We ran MACE-MPA-0 (machine-learned potential) on Ni2Pd2GeSi3 [Pm] (-0.5% biaxial strain in the (001) plane) and found that its mean atomic volume is 13.7 Å³/atom. We ran PBE+D3(BJ) on SbNbP2Cl2 [P-6m2] (on the lattice of SbVP2Cl2) and found that its average nearest-neighbor distance ⟨d_NN⟩ is 2.647 angstrom and its mean bond length between the Nb site and its 6 nearest neighbours is 2.405 angstrom. We ran DFT-PBE on ReMoO5 [Cc] (at 8 GPa) (remark: doubtful: the average over energy may be far from the value at the Fermi level itself, and can even change the other way) and found that its mean density of states in a window of roughly ±0.4 eV centred on E_F is 0.379 states/eV per atom. We ran DFT-PBE on AlGa7P3As5 [Cm] and found that its electron effective mass is 0.08 m₀.